First-principles data

cleavage of the SeH–vinyl bond upon electron attachment to the isolated molecule to give the SeH⁻ anion and C2H3
functional: CCSD(T)//ωB97X-D3(BJ)
remark: not checked against measurements
thermochemical onset at 0 K: 0.95 eV

reaction MoOCl4(g) + 4 SiH3CH3(g) → MoSi2(s) + 2 SiCl2(g) + CO(g) + 15/2 H2(g) + 3 CH3(g)
functional: CCSD(T) with measured sublimation enthalpies and rev-vdW-DF2's formation energy of the solid
change in enthalpy on reaction, ΔH, at 298 K: 5.27 eV

isolated Fe adatom on H-covered Si(111) (H bound 1:1 to the top-layer Si atoms)
functional: transition-state theory on rev-vdW-DF2
remark: the same calculation in r2SCAN+rVV10 missed its lab check on barriers; the adatom is metastable, as it's lower once it enters or rearranges the surface; it lies within the top layers, so is no ordinary adatom; the prefactor is assumed, and may be tenfold off
jump rate per path along the easiest diffusion direction at 25 °C: 0.023 s⁻¹
jump rate per path along the easiest diffusion direction at 100 °C: 23 s⁻¹
jump rate per path along the easiest diffusion direction at 250 °C: 65000 s⁻¹
jump rate per path along the easiest diffusion direction at 400 °C: 5.7e+06 s⁻¹

non-crystalline Ga-Zn oxide of metal composition Ga:Zn = 2:1, 18 O atoms (those within 4 Å of the defect) at an O vacancy holding two H (charge 0; as two H on metals; the missing O was bonded to 3 Ga; nearest metals Ga at 1.6 Å, Ga at 2.2 Å, Ga at 3.1 Å, Zn at 3.2 Å and Ga at 3.3 Å)
functional: r2SCAN
remark: not checked against measurements; a learned potential made the glass
mean initial-state chemical shift in O 1s binding energy with respect to the same sites in the defect-free host: 0.10 eV

gas-phase reaction AlH3(thf) → AlH3 + THF, thf: tetrahydrofuran
functional: r2SCAN-D4//PBE0-D3(BJ)
remark: this method missed its lab check
bond dissociation enthalpy, ΔH_298: 107.4 kJ mol⁻¹

one H atom on free-standing monolayer h-BN with a divacancy, at the transition state for passing through
functional: RPBE-D3(0) on r2SCAN+rVV10 geometries
M_tot (spin): 1 μB

molybdenite (molybdenum disulphide) [P6_3/mmc], N atom occupying a S lattice site, 2H polytype, at the measured lattice, charge 0, C3v symmetry, local vibrational mode: the highest of 3
functional: r2SCAN
fraction of the mode's kinetic energy localized on the defect's N atom: 0.87
higher of the kinetic energy distribution (KED) fractions for the 2 molybdenum atoms 2.00 Å from the defect's nitrogen: 0.03
kinetic energy fraction of the mode localized on the smaller contributor of the 2 Mo neighbors at 2.00 Å from the defect N: 0.03
kinetic energy distribution (KED) fraction for one molybdenum atom 2.01 Å from the defect's nitrogen: 0.03
angle of the mode eigenvector to the crystallographic c axis at the defect's nitrogen atom: 2 degrees

Sc(CH3)Br2* → ScBr2* + CH3* on Al/Sc-terminated Al3Sc(111)
functional: r2SCAN+rVV10//rev-vdW-DF2
remark: the same calculation in rev-vdW-DF2 missed its lab check
barrier height from the adsorbed reactant to the transition state: 0.62 eV